First-principles data

Crystal & Space group & System & Theory & Remark & Result \\
\hline
orthorhombic HfMn2Cu2Zn & Imm2, orthorhombic & - & DFT (LDA) & doubtful: it includes the strain energy of another functional's geometry & excess enthalpy over a mechanical mixture of F-43m HfCu4Zn and F-43m HfMn4Zn 127.0 meV atom⁻¹ \\
orthorhombic Pb4S3Se & Pmmn, orthorhombic & cell parameters taken from Hg4S3Se & DFT (PBEsol) & - & lowest ω_opt(Γ) (< 0 if imaginary) 20.04 cm-1 \\